| Formula | Space group | Case | Theory | Remark | Result |
|---|---|---|---|---|---|
| In4GaP5 (100) surface | I-4, No. 82 | 18.3 Å slab | r²SCAN+D3(BJ)-ATM | doubtful: it includes the strain energy of another functional's geometry | surface energy 1.20 J/m2 |
| B5P2AsSb2 (100) surface | C2, No. 5 | 7.7 Å slab | r2SCAN meta-GGA | - | calculated smallest direct gap 0.406 eV |
| Sr2SnI6 | C2/m | - | r²SCAN+D3(BJ) | doubtful | electron effective mass 0.69 m_e |
| C15 ZrCo2 | - | Zr-site Hf, 1 in every 8 substituted | r2SCAN meta-GGA | - | density of states within about 0.4 eV of the Fermi level 1.203 states/eV per atom |
| Ti5Pt | P2/m, No. 10 | - | PET-OMAD-S (machine-learned potential) | - | volume 15.9 Å³/atom |
| BaMg2AgSi | I4mm | (100) surface, 6.8 Å film | vdW-DF2 | - | work function 3.71 eV |
| CuAg3Si2Se6 | P1, No. 1 | - | GGA-PBEsol | - | volume 23.1 Å³/atom |
| Lu2Au2Sn (100) surface | P42/mnm, No. 136 | 11.6 Å slab | GGA-PBEsol | - | density of states within about 0.2 eV of the Fermi level 0.580 states/eV per atom |
| TaRhCoZn | F-43m | (110) surface, 6.4 Å film | DFT-LDA | - | magnetic moment 0.00 μB/atom |
| InMnI3 | - | film with its surfaces parallel to the (110) planes, thickness: approx. 8 Å, indexing: ordered cell | HSE06 hybrid DFT | not the ground state | electron affinity 3.47 eV |
| Hf2MoPt | Fm-3m | Zn substituting for Pt, 1 in 8 | r2SCAN meta-GGA | - | density of states within about 0.4 eV of the Fermi level 0.398 states/eV per atom |
| CaAgCuSi2 | I-4m2, No. 119 | - | GGA-PBEsol | without LO-TO splitting | highest zone-center phonon 441 cm-1 |
| Rh2PtCuAl8 | C222, No. 21 | neutral Al-on-Cu antisite defect, cell size N_atoms = 48 | HSE06 hybrid DFT | - | density of states within about 0.4 eV of the Fermi level 0.341 states/eV per atom |
| Zr6GeBi2 | P-62m, No. 189 | - | r2SCAN meta-GGA | - | density of states within about 0.2 eV of the Fermi level 0.428 states/eV per atom |
| Ta3Nb4C7 | R-3m, No. 166 | C-site P (site 2 of 4), dopant: P, 4.76% | r2SCAN meta-GGA | - | density of states within about 0.4 eV of the Fermi level 0.333 states/eV per atom |
| Rb2NiSb2 (100) surface | Cmcm, No. 63 | 11.0 Å slab | vdW-DF3-opt1 | - | work function 3.14 eV |
| Mg2Pt3Pd8 | P-1, No. 2 | - | GGA-PBEsol | - | bulk modulus 187 GPa |
| HfSnS2Te2 | P-3m1 | I substituting for S, 1 in 8 | rVV10 | - | substitution energy 0.18 eV |
| LaBiO2Te | P21/m, No. 11 | - | r2SCAN meta-GGA | - | formation energy -2.12 eV/atom |
| PuAl2 | Fd-3m | neutral Al-on-Pu antisite, 24-atom cell, Pu-rich | AM05 | doubtful: it includes the strain energy of another functional's geometry | formation energy 2.17 eV |
| Pd2Au5Ag | Pbam, No. 55 | neutral Au-site vacancy (site 2 of 3), 32-atom simulation cell, with respect to the elemental phases | MACE-MPA-0 (machine-learned potential) | - | formation energy 0.97 eV |
| La2PdCu3Ge4 | P-4m2, No. 115 | neutral Cu-on-La antisite defect, cell size N_atoms = 30 | HISS | - | density of states within about 0.4 eV of the Fermi level 0.343 states/eV per atom |
| In3GaP4 | Pm | - | r2SCAN meta-GGA | - | lattice constant a 6.723 Å; lattice constant b 4.080 Å; lattice constant c 7.091 Å |
| Mo2PtAl9 | R3, No. 146 | neutral Mo-site vacancy (next to 12 Al), cell size N_atoms = 48 | HISS | - | density of states within about 0.4 eV of the Fermi level 0.337 states/eV per atom |